First-principles data

Compound  Symmetry  Theory  Mean electron effective mass [electron masses]
SrCd2Br6  C2/m  DFT (r2SCAN)  0.38